r2SCAN meta-GGA gives a Br dopant on a S site (Br(S)) in 3R beta-CuCNS [R3m] (1-in-8 replacement) a mean distance between the dopant and the closest atom of 1.780 angstrom and a relative change in mean atomic volume of 4.268 %.
r2SCAN meta-GGA gives a F dopant on an O site (F(O)) (4-fold site) in Ba2LaSbO6 [C2/m] (1-in-24 replacement) (remark: doubtful: the result may have an error that comes from the set-up or the analysis) a mean distance between the dopant and the closest atom of 2.354 angstrom.
DFT (PBEsol) gives a S dopant on a Br site (S(Br)) (site 1 of 3) in CsInBr3 [P-1] (1-in-18 replacement) (remark: doubtful: the cells may differ in a second way, such as a distortion that only some of them made, so their differences needn't come from the stated change) a mean distance between the dopant and the closest atom of 2.424 angstrom.
DFT (PBEsol) gives a Cl dopant on a F site (Cl(F)) (2-fold site) in Zn2SiF8 [C2/m] (1-in-24 replacement) a mean distance between the dopant and the closest atom of 2.218 angstrom and a relative change in mean atomic volume of 31.59 %.
DFT (PBEsol) predicts that a Te dopant on an Ag site (Te(Ag)) in orthorhombic AgCNS (1-in-8 replacement) has a mean distance between the dopant and the closest atom of 2.078 angstrom and a relative change in mean atomic volume of 2.309 %.
r2SCAN meta-GGA predicts that Se substituting for Cl in CsICl6 [R-3m] (1 in 24) has a mean distance between the dopant and the closest atom of 2.128 angstrom and a relative change in mean atomic volume of 14.53 %.
r2SCAN meta-GGA gives an As dopant on a C site (As(C)) in CsAgC2 [P4_2/mmc] (1-in-16 replacement) a mean distance between the dopant and the closest atom of 1.734 angstrom and a relative change in mean atomic volume of 0.085 %.
HSE06 hybrid DFT gives F substituting for O in SrCa2TeO6 [R-3] (1 in 18) (remark: doubtful: a label or description may not fit the structure that was computed) a mean distance between the dopant and the closest atom of 2.224 angstrom.
DFT (PBEsol) predicts that a Cl dopant on a F site (Cl(F)) in LaCrF6 [Fm-3m] (1-in-24 replacement) has a mean distance between the dopant and the closest atom of 2.296 angstrom and a relative change in mean atomic volume of -6.422 %.
r2SCAN meta-GGA predicts that a P dopant on an O site (P(O)) (next to 1 W) in Bi6WO12 [R-3] (1-in-24 replacement) (remark: doubtful: a label or description may not fit the structure that was computed) has a mean distance between the dopant and the closest atom of 2.580 angstrom.
r2SCAN meta-GGA predicts that a P dopant on an O site (P(O)) (3-fold site) in Mg2BiAsO6 [Cmcm] (P doping level: 4.17%) has a mean distance between the dopant and the closest atom of 2.189 angstrom and a relative change in mean atomic volume of 3.157 %.
r2SCAN meta-GGA gives a F dopant on an O site (F(O)) (site 4 of 4) in MgO8Cl2 [P2_1/c] (1-in-32 replacement) (remark: doubtful: a label or description may not fit the structure that was computed) a mean distance between the dopant and the closest atom of 1.888 angstrom.